Computed values

Q: What does ωB97M-V//r²SCAN+rVV10 give for the reaction Li* + F* + 2 THF(g) → Li vacancy + LiF(THF)2(g) at a top Li atom (originally bonded to 5 F) on LiF (100) surface (1.18 nm^2 surface supercell) (remark: not checked against measurements)?
A: The overall reaction energy per atom removed is 2.43 eV.

Q: What does r²SCAN give for one impact of a neutral 25 eV Xe atom on Si0.5Ge0.5(100)-(2×1), with one Cl on each dimer atom (incident along the normal, on a line that passes 0.53 Å from Cl 2.0 Å above the top and 1.22 Å from Ge at the top, slab at 0 K) (remark: not checked against measurements; a longer run might end differently; the slab is thin for this impact; one trajectory, not a mean)?
A: The net energy change of the relaxed slab plus any departed species at rest, relative to the pristine slab and the free projectile is 4.85 eV.

Task: estimate the r²SCAN with HSE06 band edges result for Zn-site Ir (IrZn) in zinc-blende ZnS (remark: spin-orbit coupling matters here, and is left out; less sure for a partly filled d or f shell; a charge may not be stable; the host's gap may be too narrow).
Answer: (-/2-) level relative to the valence band maximum 3.30 eV and (-/2-) level's depth below the conduction band minimum 0.07 eV

Q: What does harmonic transition-state theory on RPBE//rev-vdW-DF2 give for *Al(CH3)3I + *Cu → *Al(CH3)2I + *Cu(CH3) on CuAl2(101) (θ phase, Al/Cu-terminated) (remark: the saddle is only one stage's, and another may be higher; DFT didn't follow the whole path)?
A: The 200 °C forward rate constant per site at unit coverages, log10(k/s⁻¹) is 5.9, the 300 °C forward rate constant per site at unit coverages, log10(k/s⁻¹) is 7.0 and the 400 °C forward rate constant per site at unit coverages, log10(k/s⁻¹) is 7.8.

Task: estimate the DD-PBE0 on HSE06 geometries result for Zr-site Nb complexed with Zr-site Si (NbZr–SiZr) in monoclinic zirconium oxide (charge -1, spin 1, about C1 symmetry, nucleus: Nb with 7 O at 2.15 to 2.30 Å, part of the defect and with the most spin) (remark: not checked against measurements).
Answer: ⁹³Nb NQCC -28.7 MHz

Task: estimate the HSE06 on r²SCAN geometries result for a Zn atom (with a share of the trapped electrons; neighbours O at 2.03, 2.04 and 2.08 Å; nearest metal Ga at 2.48 Å; 2.61 Å from the defect) at interstitial H (charge -1; as a hydroxyl; nearest metals Zn at 2.4 Å, Zn at 2.5 Å, Zn at 2.5 Å, Zn at 2.6 Å and Ga at 2.8 Å) in a-Ga-Zn-O (cation ratio Ga:Zn = 1:5) (remark: such values missed their lab check; a learned potential made the glass; metals trap two of the electrons, and in HSE06 such forms are almost never as stable as charge +1; includes a lasting rearrangement of the glass).
Answer: ⁶⁷Zn quadrupolar coupling constant C_Q -17.7 MHz and EFG tensor asymmetry 0.61

Task: estimate the r²SCAN molecular dynamics result for one impact of a neutral 25 eV F atom on F-bearing amorphous SiO2, rearranged (normal incidence, impact line 0.56 Å from a F atom 1.4 Å below the top and 0.92 Å from a Si atom 2.3 Å below the top, slab at 0 K) (remark: not checked against measurements; the slab is thin for this impact; one trajectory, not a mean; a learned potential made the glass).
Answer: kinetic energy of the O ejected from the back 0.84 eV and exit angle of the O ejected from the back (from the normal) 44 degrees

Q: What does HSE06 give for H_i in an m-HfO2(010) stack between TiN(001) electrodes with 3.7 O/nm² in excess (m-HfO2, interface 1, distance to outer electrode plane 4.5 Å, defect density 9.4×10¹³/cm²) (remark: one site in one model; only one void was searched; not checked against measurements)?
A: The defect formation energy at the electrode Fermi level, referenced to H2 molecules is 0.61 eV.